Calculated properties

With rev-vdW-DF2, we obtain for Ta(CH<sub>3</sub>)<sub>2</sub>Cl(ads) on nitrogen-terminated ε-TaN(10-11) a d_Ta–Cl of the adsorbed species of 2.36 Å.